Simulation summary

Calculations on the reaction AsH3(g) → AsH2* + H* (dissociative adsorption; AsH2 goes to the Ga atom and H to the Sb atom) at two bonded surface atoms (bare Ga and bare Sb) on clean GaSb(110) surface (1.58 nm² cell) with ωB97M-V//r²SCAN+rVV10 (remark: not checked against measurements) yield an energy of adsorption before reaction, with negative values for bound states of -0.66 eV and a reaction energy relative to the separated reactants of -0.26 eV.
With RPBE//r²SCAN+rVV10, we obtain for the ligand transfer Cl* + HCOOH → HCOO* + HCl, which hands HCOO to a top Ga atom (originally bonded to 3 N and 2 Cl) on GaN(0001) with Cl:Ga(top) = 3:4 (1.05 nm² cell) (remark: not checked against measurements; the polar slab has an unscreened field) an energy of adsorption before the reaction step (negative if bound) of 0.46 eV and an E_rxn for the most stable form of the surface found, isolated reactants to isolated products of -0.08 eV.
With RPBE//r²SCAN+rVV10, we obtain for the ligand transfer F* + Al(CH3)3 → CH3* + AlF(CH3)2, which hands CH3 to a top Hf atom (originally bonded to 6 F; already with 2 CH3 in place of as many F) on HfF4(100) (1.52 nm² cell) (remark: not checked against measurements) an energy of adsorption before the reaction step (negative if bound) of 0.07 eV and an E_rxn for the most stable form of the surface found, isolated reactants to isolated products of 1.29 eV.
With HSE06-D3(BJ)//r²SCAN+rVV10, we obtain for the reaction O-SbCl2* + Se(SiMe3)2 → O-SbCl(Se(SiMe3))* + SiMe3Cl (ligand swap with a co-reactant; following O-H* + SbCl3 → O-SbCl2* + HCl; the grafted Sb is bonded to one O of the surface) on hydroxylated (101) surface of α-cristobalite SiO2, 4.9 OH nm⁻², all single silanols (1.63 nm² cell) (remark: not checked against measurements) an energy of adsorption before reaction, with negative values for bound states of -1.21 eV, an energy of reaction between isolated reactants and isolated products of -0.75 eV, a reaction energy from separated reactants to adsorbed products, before desorption of -1.02 eV and a desorption energy of the gas-phase product of 0.26 eV.
Calculations on the etch step (*Ge)2GeCl2 + H2O(g) → (*Ge)GeCl2(OH) + *GeH (H2O breaking the Ge-Ge back bond; once the site has reacted with 1 Cl2) on (2×1) Ge(100) with one chlorine atom chemisorbed on each atom of the surface dimers (1.28 nm² cell) with rev-vdW-DF2//r²SCAN+rVV10 (remark: not checked against measurements; includes the strain of a crowded layer) yield an energy change on adsorption of the intact reactant (negative if bound) of -0.42 eV and a reaction energy from separated reactants to product of -0.34 eV.
With ωB97M-V//r²SCAN+rVV10, we obtain for the etch step COF2(g) → COF (on 1 Hf and 1 O) + F (on 2 Hf), with the surface's Hf-O formed, and Hf-O parted (COF2 breaking its C-F bond) on bare monoclinic HfO2(001) (1.06 nm² cell) (remark: not checked against measurements; the surface is metastable, as it has a lower form) an energy of adsorption before the reaction step (negative if bound) of -0.92 eV and a reaction energy from the separated reactants to the product of -3.70 eV.
Calculations on the reaction Ga(CH3)3(g) → Ga(CH3)2* + CH3* (dissociative adsorption; Ga(CH3)2 goes to the As atom and CH3 to the Ga atom) at two bonded surface atoms (bare Ga and bare As) on clean GaAs(110) surface under −3.0% in-plane strain (1.27 nm² cell) with ωB97M-V//r²SCAN+rVV10 (remark: not checked against measurements) yield an energy of adsorption before reaction, with negative values for bound states of -0.94 eV and a reaction energy relative to the separated reactants of -1.39 eV.
With RPBE//r²SCAN+rVV10, we obtain for the reaction BCl3 → BCl2* + Cl* (dissociative adsorption) on bare α-Al2O3(0001) (1.37 nm² cell) (remark: not checked against measurements) an energy of adsorption before reaction, with negative values for bound states of -0.97 eV.
With HSE06-D3(BJ)//r²SCAN+rVV10, we obtain for the reaction O-InEt2* + H2O → O-InEt(OH)* + C2H6 (co-reactant's ligand exchange; following O-H* + InEt3 → O-InEt2* + C2H6; the grafted In is bonded to one O and one OH of the surface) on hydroxylated rutile SnO2(110), with 4.7 terminal OH and 4.7 bridging OH per nm² (1.29 nm² cell) (remark: not checked against measurements; sensitive to the slab's thickness) an energy of adsorption before reaction, with negative values for bound states of -0.76 eV, an energy of reaction between isolated reactants and isolated products of -0.97 eV, a reaction energy from separated reactants to adsorbed products, before desorption of -1.26 eV and a desorption energy of the gas-phase product of 0.28 eV.
With HSE06-D3(BJ)//r²SCAN+rVV10 with a ωB97M-V cluster correction, we obtain for the reaction Si-H* + B(OEt)3 → Si-B(OEt)2* + EtOH (ligand exchange on a hydrogen-ended surface) on Si(100)-(2×1), with one H on each dimer atom (1.18 nm² cell) (remark: not checked against measurements) an energy change on reactant adsorption (adsorbed minus separated) of -0.60 eV, an E(separated products) − E(separated reactants) of 1.08 eV, a reaction energy from isolated reactants to adsorbed products (before desorption) of 0.71 eV and an E_des of the gas-phase product of 0.37 eV.
With RPBE//r²SCAN+rVV10, we obtain for the ligand transfer F* + Zn(C2H5)2 → C2H5* + ZnF(C2H5), which hands C2H5 to a top Al atom (originally bonded to 5 F) on a-AlF3 (1.39 nm² cell) (remark: not checked against measurements; one site of one small amorphous model) an energy of adsorption before the reaction step (negative if bound) of 0.28 eV, an E_rxn, isolated reactants to isolated products of 0.66 eV, a reaction energy from the separated reactants to the adsorbed products, before desorption of 0.85 eV and a desorption energy of the volatile product of -0.19 eV.
With RPBE//r²SCAN+rVV10, we obtain for the reaction NH3 → NH2* + H* (dissociative adsorption) on bare RuO2(110) (1.18 nm² cell) (remark: not checked against measurements; its electronic state is in doubt; r2SCAN+rVV10's magnetism here may be an artefact) an energy of adsorption before reaction, with negative values for bound states of -1.17 eV and a reaction energy relative to the separated reactants of -0.58 eV.
Calculations on the etch step H2O2(g) → H2O (near the surface, with no covalent bond to it) + O (on the site's neighbour Si and a further Si), with the surface's Si-Si parted (the first reaction of H2O2 near the Ge-Si back bond of (*Ge)(*Si)(*SiH)GeH) on H-covered Si0.5Ge0.5(100) surface (2×1, 1 H on each dimer atom) (near the site: one Si that starts bonded to Si at 2.34, Si at 2.36, Si at 2.39 and Ge at 2.40 Å, 1.22 nm² cell) with RPBE//r²SCAN+rVV10 (remark: not checked against measurements; one random arrangement of the alloy) yield an energy change on adsorption of the intact reactant (negative if bound) of 0.14 eV and a reaction energy from separated reactants to product of -3.92 eV.
Calculations on the reaction Zn(CH3)2(g) → ZnCH3* + CH3* (dissociative adsorption; ZnCH3 goes to the Sb atom and CH3 to the Al atom) at two bonded surface atoms (bare Al and bare Sb) on clean AlSb(110) surface (1.61 nm² cell) with r²SCAN+rVV10 (remark: not checked against measurements) yield an energy of adsorption before reaction, with negative values for bound states of -1.11 eV and a reaction energy relative to the separated reactants of -1.50 eV.
Calculations on the etch step (*C)Si(OH)3 + H2O(g) → *CH + Si(OH)4(g) (H2O breaking the last Si-C back bond; once the site has reacted with 2 H2O) on H-terminated 4H-SiC(0001) (one H per surface Si atom) (0.98 nm² cell) with HSE06-D3(BJ)//r²SCAN+rVV10 (remark: not checked against measurements; on the hexagonally stacked one of this polytype's two terraces) yield an energy change on adsorption of the intact reactant (negative if bound) of -0.54 eV.
Calculations on the reaction GaCl3(g) + H* → GaCl2* + HCl(g) (exchange with a surface group; the two bonds swap partners) at a surface Sn atom next to Ge on H-covered Ge(001)-2×1 (2.56 nm² cell) with r²SCAN+rVV10 (remark: not checked against measurements) yield an energy of adsorption before reaction, with negative values for bound states of -0.93 eV, an energy of reaction between isolated reactants and isolated products of -0.07 eV, a reaction energy from separated reactants to adsorbed products, before desorption of -0.41 eV and a desorption energy of the gas-phase product of 0.34 eV.
Calculations on the etch step NF3(g) → F (on 2 Zn) + NF2 (on 1 O) (NF3 breaking its N-F bond) on bare amorphous InGaZnO4 (1.16 nm² cell) with HSE06-D3(BJ)//r²SCAN+rVV10 (remark: not checked against measurements; one patch of a glass that a learned potential made) yield an energy change on adsorption of the intact reactant (negative if bound) of -0.37 eV and a reaction energy from separated reactants to product of -1.92 eV.
Calculations on the etch step Br2(g) → Br (on 1 Ge) + Br (on 1 O) (Br2 breaking its Br-Br bond) on bare rutile GeO2(110) (1.07 nm² cell) with rev-vdW-DF2//r²SCAN+rVV10 (remark: not checked against measurements; sensitive to the slab's thickness) yield an energy change on adsorption of the intact reactant (negative if bound) of -0.70 eV and a reaction energy from separated reactants to product of -0.31 eV.
With ωB97M-V//r²SCAN+rVV10, we obtain for the reaction N-H* + V(NMe2)4 → N-V(NMe2)3* + HNMe2 (first ligand exchange) on β-Si3N4(0001) bearing 6.0 NH2 groups and 6.0 NH groups per nm² (1.50 nm² cell) (remark: not checked against measurements) an energy of adsorption before reaction, with negative values for bound states of -0.70 eV, an energy of reaction between isolated reactants and isolated products of -0.20 eV, a reaction energy from separated reactants to separated products, best site found of -0.33 eV and a reaction energy from separated reactants to adsorbed products, before desorption of 0.51 eV.
With r²SCAN+rVV10, we obtain for the ligand transfer F* + AlCl(CH3)2 → Cl* + AlF(CH3)2, which hands Cl to the added Zr atom (originally bonded to 6 F; already with 1 Cl in place of as many F) on β-phase ZrF4(100) with a single added ZrF4 unit (1.54 nm² cell) (remark: not checked against measurements) an energy of adsorption before the reaction step (negative if bound) of -1.62 eV, an E_rxn, isolated reactants to isolated products of 0.28 eV, a reaction energy from the separated reactants to the adsorbed products, before desorption of -1.41 eV, a desorption energy of the volatile product of 1.69 eV and an E_rxn for the most stable form of the surface found, isolated reactants to isolated products of 0.07 eV.
Calculations on the reaction O-H* + Ti(OtBu)4 → O-Ti(OtBu)3* + tBuOH (first ligand exchange) on hydroxylated anatase TiO2(001), with 4.7 terminal OH per nm² (1.28 nm² cell) with HSE06-D3(BJ)//r²SCAN+rVV10 (remark: not checked against measurements; crowded by its periodic images) yield an energy of adsorption before reaction, with negative values for bound states of -1.50 eV.
With HSE06-D3(BJ)//r²SCAN+rVV10, we obtain for the reaction O-H* + SiH2(NEt2)2 → O-SiH2(NEt2)* + HNEt2 (first ligand exchange) on hydroxylated monoclinic-phase ZrO2(-111) slab with 2.3 on-top OH, 2.3 bridging OH and 2.3 H2O per nm² (1.33 nm² cell) (remark: not checked against measurements) an energy of adsorption before reaction, with negative values for bound states of -1.24 eV, an energy of reaction between isolated reactants and isolated products of -1.10 eV, a reaction energy from separated reactants to separated products, best site found of -1.45 eV, a reaction energy from separated reactants to adsorbed products, before desorption of -1.59 eV and a desorption energy of the gas-phase product of 0.49 eV.
With rev-vdW-DF2//r²SCAN+rVV10, we obtain for the etch step NF3(g) → F (on 1 W) + NF2 (on 1 O) (NF3 breaking its N-F bond) on clean (001)-oriented slab of monoclinic WO3 (1.08 nm² cell) (remark: not checked against measurements) an energy of adsorption before the reaction step (negative if bound) of -0.31 eV and a reaction energy from the separated reactants to the product of -0.54 eV.
With r²SCAN+rVV10, we obtain for the reaction O-H* + AlMe2(OiPr) → O-AlMe(OiPr)* + CH4 (first ligand exchange) on hydroxylated wz-ZnO(10-10) surface bearing 3.0 terminal and 3.0 bridging OH plus 3.0 H2O per nm² (1.34 nm² cell) (remark: not checked against measurements) an energy of adsorption before reaction, with negative values for bound states of -2.22 eV, an energy of reaction between isolated reactants and isolated products of -1.86 eV, a reaction energy from separated reactants to separated products, best site found of -3.50 eV, a reaction energy from separated reactants to adsorbed products, before desorption of -2.15 eV and a desorption energy of the gas-phase product of 0.29 eV.
With RPBE//r²SCAN+rVV10, we obtain for the ligand transfer F* + CCl4 → Cl* + CFCl3, which hands Cl to a top Sc atom (originally bonded to 5 F) on ScF3(100) at its fivefold site (1.62 nm² cell) (remark: not checked against measurements) an energy of adsorption before the reaction step (negative if bound) of 0.20 eV, an E_rxn, isolated reactants to isolated products of 0.10 eV, a reaction energy from the separated reactants to the adsorbed products, before desorption of 0.77 eV and a desorption energy of the volatile product of -0.67 eV.
With rev-vdW-DF2//r²SCAN+rVV10, we obtain for the etch step (*N)(*O)2Si(OH) + H2O(g) → (*N)(*O)Si(OH)2 + *OH (H2O breaking the Si-O back bond) on amorphous Si2N2O with surface concentrations [NH2] = 1.7 nm⁻², [OH] = 3.4 nm⁻² and [NH] = 3.4 nm⁻² (at the Si that starts bonded to O at 1.62, O at 1.63, O at 1.63 and N at 1.71 Å, whose 1.63 Å bond breaks, 1.18 nm² cell) (remark: not checked against measurements; one patch of a glass that a learned potential made; one site of one small amorphous model; the surface is metastable, as it has a lower form) an energy change on adsorption of the intact reactant (negative if bound) of -0.95 eV and a reaction energy at the most favourable site found (product relative to separated reactants) of -0.22 eV.